[r²SCAN] triclinic Bi6MgO4(PO4)4 in P-1, triclinic: computed V(∂E_g^dir/∂V) = -0.16 eV, bulk modulus (K) = 69.0 GPa
[r²SCAN] triclinic silver pyrotungstate in P-1, triclinic: computed V(∂E_g^dir/∂V) = 1.34 eV, bulk modulus (K) = 55.7 GPa
[r2SCAN+rVV10] triclinic C14H20CoCuN4O12 in P-1, triclinic: computed V(∂E_g^dir/∂V) = 3.45 eV, logarithmic derivative of the magnetic moment with respect to volume = -0.02, bulk modulus (K) = 21.9 GPa
[r2SCAN+rVV10] triclinic C3H4ON2S in P-1, triclinic: computed V(∂E_g^dir/∂V) = 2.21 eV, bulk modulus (K) = 12.3 GPa
[r2SCAN+rVV10] monoclinic boron fluoride oxide in Cm, monoclinic: computed V(∂E_g^dir/∂V) = 0.43 eV, bulk modulus (K) = 17.9 GPa
[r²SCAN] tetragonal BaHfN2 in I-42d, tetragonal: computed V(∂E_g^dir/∂V) = -4.80 eV, bulk modulus (K) = 82.3 GPa
[r2SCAN+rVV10] triclinic C26H36Cd2N2S6 in P-1, triclinic: computed V(∂E_g^dir/∂V) = -0.19 eV, bulk modulus (K) = 11.3 GPa
[r²SCAN] monoclinic aluminium oxyfluoride in P2_1/c, monoclinic: computed V(∂E_g^dir/∂V) = -5.53 eV, bulk modulus (K) = 103 GPa
[r2SCAN+rVV10] NSe2 in P1: computed V(∂E_g^dir/∂V) = 0.94 eV, bulk modulus (K) = 4.8 GPa
[r²SCAN] rhombohedral Li8ThSe6 in R-3, rhombohedral: computed V(∂E_g^dir/∂V) = 0.35 eV, bulk modulus (K) = 37.1 GPa
[r²SCAN] monoclinic SrSn2F6 in C2/c, monoclinic: computed V(∂E_g^dir/∂V) = 0.07 eV, bulk modulus (K) = 23.2 GPa
[r²SCAN] orthorhombic SrSbO2Te in Cmcm, orthorhombic: computed V(∂E_g^dir/∂V) = 1.23 eV, logarithmic derivative of the magnetic moment with respect to volume = 1.46, bulk modulus (K) = 41.9 GPa